Computed values

With PBEsol, we obtain for non-polar orthorhombic (Pbcn) HfO2 with Ca on 3.12% of the cation sites and Ta on 6.25% of the cation sites (stress-free, one quasi-random Hf29Ta2CaO64 cell) (remark: not checked against measurements) a shortest edge of the pseudocubic cell of 4.902 Å, a middle edge of the pseudocubic cell of 5.203 Å and a longest edge of the pseudocubic cell of 5.725 Å. Calculations on polar orthorhombic (Pca21) HfO2 with Y on 6.25% of the cation sites and compensating vacancies on 1.56% of the O sites (clamped to the polar phase's (111) plane at +1% biaxial strain, in its own lowest orientation, one quasi-random Hf30Y2O63 cell) with r2SCAN+rVV10 (remark: not checked against measurements) yield a shortest edge of the pseudocubic cell of 5.056 Å, a middle edge of the pseudocubic cell of 5.093 Å and a longest edge of the pseudocubic cell of 5.263 Å. With r2SCAN+rVV10, we obtain for non-polar orthorhombic (Pbcn) HfO2 with Al on 3.12% of the cation sites and P on 3.12% of the cation sites (stress-free, one quasi-random Hf30AlPO64 cell) (remark: not checked against measurements) a shortest edge of the pseudocubic cell of 4.876 Å, a middle edge of the pseudocubic cell of 5.146 Å and a longest edge of the pseudocubic cell of 5.638 Å. With HSE06, we obtain for Hf0.5Zr0.5O2 in the monoclinic P21/c phase, Al substituting on 6.25% of cation sites and H on 3.12% of anion sites (stress-free, Hf15Zr15Al2O62H2 SQS supercell, one configuration) (remark: not checked against measurements) a shortest edge of the pseudocubic cell of 5.138 Å, a middle edge of the pseudocubic cell of 5.149 Å and a longest edge of the pseudocubic cell of 5.293 Å. Calculations on monoclinic (P21/c) ZrO2 with Mg on 6.25% of the cation sites and Mo on 6.25% of the cation sites (stress-free, one quasi-random Zr28Mg2Mo2O64 cell) with PBEsol (remark: not checked against measurements) yield a shortest edge of the pseudocubic cell of 5.107 Å, a middle edge of the pseudocubic cell of 5.187 Å and a longest edge of the pseudocubic cell of 5.278 Å. Calculations on monoclinic (P21/c) Hf0.5Zr0.5O2 with Y on 12.5% of the cation sites and Mo on 6.25% of the cation sites (stress-free, one quasi-random Hf13Zr13Y4Mo2O64 cell) with HSE06 (remark: not checked against measurements) yield a shortest edge of the pseudocubic cell of 5.167 Å, a middle edge of the pseudocubic cell of 5.199 Å and a longest edge of the pseudocubic cell of 5.353 Å. Calculations on polar orthorhombic HfO2 (space group Pca2_1) with 6.25% of the cations replaced by La and 6.25% by Ta (polar-phase (001) in-plane lattice, ε∥ = -2%, this phase in its lowest-energy epitaxial orientation, single quasirandom Hf28La2Ta2O64 supercell) with PBEsol (remark: not checked against measurements) yield a shortest edge of the pseudocubic cell of 4.955 Å, a middle edge of the pseudocubic cell of 5.146 Å and a longest edge of the pseudocubic cell of 5.272 Å. Calculations on non-polar orthorhombic (Pbcn) Hf0.5Zr0.5O2 with C on 3.12% of the anion sites and compensating vacancies on 3.12% of the O sites (stress-free, Hf16Zr16C2O60 SQS supercell, one configuration) with r²SCAN (remark: not checked against measurements) yield a shortest edge of the pseudocubic cell of 4.941 Å, a middle edge of the pseudocubic cell of 5.215 Å and a longest edge of the pseudocubic cell of 5.728 Å. Calculations on monoclinic (P21/c) Hf0.5Zr0.5O2 with Tm on 6.25% of the cation sites and compensating vacancies on 1.56% of the O sites (stress-free, one quasi-random Hf15Zr15Tm2O63 cell) with HSE06 (remark: not checked against measurements) yield a shortest edge of the pseudocubic cell of 5.167 Å, a middle edge of the pseudocubic cell of 5.194 Å and a longest edge of the pseudocubic cell of 5.330 Å. With r²SCAN, we obtain for tetragonal (P42/nmc) ZrO2 with Sc on 6.25% of the cation sites and W on 3.12% of the cation sites (stress-free, one quasi-random Zr29Sc2WO64 cell) (remark: not checked against measurements) a shortest edge of the pseudocubic cell of 5.090 Å, a middle edge of the pseudocubic cell of 5.093 Å and a longest edge of the pseudocubic cell of 5.243 Å. With r2SCAN+rVV10, we obtain for non-polar orthorhombic (Pbcn) Hf0.5Zr0.5O2 with Ba on 6.25% of the cation sites and W on 6.25% of the cation sites (stress-free, one quasi-random Hf14Zr14Ba2W2O64 cell) (remark: not checked against measurements) a shortest edge of the pseudocubic cell of 5.017 Å, a middle edge of the pseudocubic cell of 5.170 Å and a longest edge of the pseudocubic cell of 5.632 Å. With PBEsol, we obtain for antipolar Pbca-HfO2 with 12.5% of the host cations replaced by aluminum and 6.25% by molybdenum (stress-free, Hf26Al4Mo2O64 SQS supercell, one configuration) (remark: not checked against measurements) a shortest edge of the pseudocubic cell of 4.949 Å, a middle edge of the pseudocubic cell of 5.003 Å and a longest edge of the pseudocubic cell of 5.171 Å. Calculations on O-deficient, Na-doped monoclinic HfO2 (P21/c), 6.25% of cation sites holding Na and 4.69% of O sites empty for charge neutrality (stress-free, Hf30Na2O61 SQS supercell, one configuration) with HSE06 (remark: not checked against measurements) yield a shortest edge of the pseudocubic cell of 5.137 Å, a middle edge of the pseudocubic cell of 5.176 Å and a longest edge of the pseudocubic cell of 5.313 Å. Calculations on tetragonal (P42/nmc) ZrO2 with Sn on 6.25% of the cation sites (clamped to the polar phase's (111) plane at 0% biaxial strain, in its own lowest orientation, one quasi-random Zr30Sn2O64 cell) with PBEsol (remark: not checked against measurements) yield a shortest edge of the pseudocubic cell of 5.068 Å, a middle edge of the pseudocubic cell of 5.072 Å and a longest edge of the pseudocubic cell of 5.205 Å. Calculations on gadolinium-doped HfO2 in the polar Pca2_1 phase, Gd on 12.5% of cation sites with compensating V_O on 3.12% of O sites (polar-phase (001) in-plane lattice, ε∥ = +2%, this phase in its lowest-energy epitaxial orientation, single quasirandom Hf28Gd4O62 supercell) with r2SCAN+rVV10 (remark: not checked against measurements) yield a shortest edge of the pseudocubic cell of 5.010 Å, a middle edge of the pseudocubic cell of 5.166 Å and a longest edge of the pseudocubic cell of 5.361 Å. With r²SCAN, we obtain for antipolar Pbca-Hf0.5Zr0.5O2 with 6.25% of the host cations replaced by aluminum and 6.25% by tantalum (polar-phase (001) in-plane lattice, ε∥ = +2%, this phase in its lowest-energy epitaxial orientation, single quasirandom Hf14Zr14Al2Ta2O64 supercell) (remark: not checked against measurements) a shortest edge of the pseudocubic cell of 4.911 Å, a middle edge of the pseudocubic cell of 5.110 Å and a longest edge of the pseudocubic cell of 5.379 Å.